Computed values

Task: estimate the r²SCAN with HSE06 band edges result for a-HfSiO4 covered by crystalline ZrAlC2, interfacial oxygen 2 nm⁻² (remark: a learned potential made the glass; doubtful).
Answer: hole Schottky barrier 4.86 eV

Q: What does r²SCAN+rVV10 with HSE06 band edges give for rhombohedral InBO3 (10-11) on top of rhombohedral Ga2O3 (01-12)?
A: The ΔE_v (InBO3 relative to Ga2O3) is 0.01 eV and the ΔE_c (InBO3 relative to Ga2O3) is 0.14 eV.

Task: estimate the r²SCAN+rVV10 with HSE06 band edges result for cubic GaN (110) on top of tetragonal HfSiO4 (101).
Answer: ΔE_v (GaN relative to HfSiO4) 2.19 eV and ΔE_c (GaN relative to HfSiO4) -2.10 eV

Task: estimate the r²SCAN+rVV10 result for a film of tetragonal CoSn2 (110) on orthorhombic P (010) (remark: this method failed a lab check: work of separation).
Answer: interfacial work of separation 0.62 J m-2

Task: estimate the r2SCAN result for the TiN/diamond (111) interface.
Answer: interfacial energy 3.59 J m-2

Task: estimate the r²SCAN+rVV10 result for a film of orthorhombic ZrSi (001) on orthorhombic CuTe (001).
Answer: interfacial work of separation 0.96 J m-2, shortest film–substrate distance 2.88 angstrom and contact potential difference V_CPD -1.11 eV

Task: estimate the r²SCAN+rVV10 result for a film of cubic ScAl3 (111) on hexagonal Ti (0001).
Answer: interfacial work of separation 3.86 J m-2, shortest film–substrate distance 2.82 angstrom and contact potential difference V_CPD -0.35 eV

Task: estimate the r²SCAN+rVV10 with HSE06 band edges result for rhombohedral KErS2 (0001) covered by orthorhombic Mo2C (101) (remark: this method failed a lab check: a barrier's change between two metals on one substrate; 4f levels left out).
Answer: electron Schottky barrier 1.27 eV and hole Schottky barrier 1.93 eV

Q: What does r2SCAN give for a-HfSiO4 covered by HfPt (remark: a learned potential made the glass; this method failed a lab check: effective work function on HfO₂)?
A: The effective gate work function φ_m,eff is 4.117 eV.

Q: What does HSE06 + SOC give for the In0.9375Ga0.0625Sb/In0.6875Al0.3125P0.1875Sb0.8125 heterojunction, pseudomorphic on In0.9375Ga0.0625Sb(001)?
A: The ΔE_c (In0.6875Al0.3125P0.1875Sb0.8125 relative to In0.9375Ga0.0625Sb) is 0.193 eV, the ΔE_v (In0.9375Ga0.0625Sb relative to In0.6875Al0.3125P0.1875Sb0.8125) is 0.068 eV, the computed band gap E_g of In0.9375Ga0.0625Sb is 0.063 eV and the computed band gap E_g of In0.6875Al0.3125P0.1875Sb0.8125 is 0.324 eV.

Task: estimate the r²SCAN+rVV10 with HSE06 band edges result for cubic AlAs (110) on top of orthorhombic BaTiO3 (010).
Answer: ΔE_v (AlAs relative to BaTiO3) 3.39 eV and ΔE_c (AlAs relative to BaTiO3) 1.86 eV

Task: estimate the HSE06 + SOC result for the Al0.375Ga0.625N/Al0.5625Ga0.4375N heterojunction, pseudomorphic on AlN(0001) (remark: this method failed a lab check: barrier for holes).
Answer: ΔE_v (Al0.375Ga0.625N relative to Al0.5625Ga0.4375N) 0.169 eV

Task: estimate the r²SCAN with HSE06 band edges result for Sc3RuC4 on GaSb(001) (remark: this method failed its lab check).
Answer: electron Schottky barrier 0.15 eV and hole Schottky barrier 0.39 eV

Q: What does r2SCAN give for a-HfO2 covered by crystalline MoNb, interfacial oxygen 7 nm⁻² (remark: a learned potential made the glass)?
A: The work function of the separated electrode is 5.158 eV and the work per unit area to separate the interface without relaxation is 2.517 J m-2.

Q: What does r2SCAN give for a-Al2O3 covered by crystalline W3AlC4, interfacial oxygen 2 nm⁻² (remark: a learned potential made the glass; this method failed its lab check)?
A: The effective gate work function φ_m,eff is 4.501 eV.

Q: What does r²SCAN+rVV10 with HSE06 band edges give for orthorhombic SrGa2Te4 (010) on top of trigonal MgAl2C2 (0001)?
A: The ΔE_v (SrGa2Te4 relative to MgAl2C2) is -0.23 eV and the ΔE_c (SrGa2Te4 relative to MgAl2C2) is -1.91 eV.

Task: estimate the r²SCAN with HSE06's opening result for the amorphous SiO2/largely crystalline HfO2 stack with an U–Zr oxide layer, 50% U and 50% Zr (remark: a learned potential made the glass).
Answer: computed slab band gap 2.846 eV

Q: What does r²SCAN+rVV10 with HSE06 band edges give for monolayer ZrSe2 on TiSe2 (remark: this method failed a lab check: a barrier's change between two contacts, against spectra)?
A: The electron Schottky barrier is 0.52 eV and the hole Schottky barrier is 0.523 eV.

Task: estimate the r²SCAN+rVV10 result for a film of hexagonal GaN (11-20) on orthorhombic Na3AgO2 (001).
Answer: interfacial work of separation 1.60 J m-2, shortest film–substrate distance 1.92 angstrom and interfacial dipole energy 3.62 eV

Task: estimate the HSE06 result for tetragonal CuAlTe2 (001) on top of cubic CdS (100), coincidence cell 2 (remark: not checked against measurements).
Answer: ΔE_v (CuAlTe2 relative to CdS) 1.77 eV and ΔE_c (CuAlTe2 relative to CdS) 1.77 eV

Task: estimate the r²SCAN+rVV10 with HSE06 band edges result for Ag (111)/Ti-ended PbTiO3 (100) (tetragonal perovskite type).
Answer: electron Schottky barrier 0.86 eV

Q: What does r²SCAN with HSE06 band edges give for Ni3Sn4 on Ge(111) (remark: this method failed its lab check)?
A: The electron Schottky barrier is 0.71 eV and the hole Schottky barrier is -0.06 eV.

Q: What does r²SCAN with hybrid band edges give for amorphous Ge0.9Al0.1O1.95 on InAs (remark: a learned potential made the glass; this method failed its lab check)?
A: The ΔE_c (Ge0.9Al0.1O1.95 relative to InAs) is 2.31 eV and the ΔE_v (InAs relative to Ge0.9Al0.1O1.95) is 4.208 eV.

Task: estimate the dielectric-dependent PBE0 result for the GaN/a-Sc0.7La0.3O1.5 interface (remark: a learned potential made the glass).
Answer: computed dielectric film band gap (E_g) 5.739 eV